r2SCAN+rVV10 gives the (102) surface of LaAsTe (Pnma) (ending in half a plane of As over As, from the bulk band edges) an electron affinity of 4.85 eV.

HSE06 predicts that the (111) surface of spinel MgRh2O4 (Fd-3m) (ending in half a plane of Rh over Mg, from the bulk band edges) has an electron affinity of 1.32 eV.

r2SCAN with HSE06 band edges gives a missing sulfur atom in calcium zinc oxysulfide (P6_3mc, hexagonal) (growth conditions giving the lowest defect formation energy) a formation energy E_f of the defect with charge +2 for a Fermi level at the top of the valence band of -1.64 eV, a formation energy E_f of the defect with charge +1 for a Fermi level at the top of the valence band of 0.29 eV, a formation energy E_f of the defect with charge 0 for a Fermi level at the top of the valence band of 1.64 eV, a formation energy E_f of the defect with charge -1 for a Fermi level at the top of the valence band of 5.10 eV and a formation energy E_f of the defect with charge -2 for a Fermi level at the top of the valence band of 9.01 eV.

HSE06 gives a random alloy of GaN0.969P0.031 (F-43m) a calculated SOC-corrected band gap of 2.76 eV and a calculated bowing constant of the band gap of 7.99 eV.